Computed values

MgSi2P2Cl2 (R-3m) by r2SCAN+rVV10 => Debye sound velocity 2.79 km s⁻¹, longitudinal sound velocity along the fastest direction 7.57 km s⁻¹, slowest speed of sound in any crystal direction 1.71 km s⁻¹, longitudinal acoustic impedance of the polycrystalline aggregate 12.2 MRayl, minimum lattice thermal conductivity at 300 K (Cahill model) 0.74 W/mK
YNbN2 (P6_3/mmc) by r2SCAN => Debye sound velocity 5.35 km s⁻¹, longitudinal sound velocity along the fastest direction 8.56 km s⁻¹, slowest speed of sound in any crystal direction 4.65 km s⁻¹, longitudinal acoustic impedance of the polycrystalline aggregate 58.0 MRayl, minimum lattice thermal conductivity at 300 K (Cahill model) 1.40 W/mK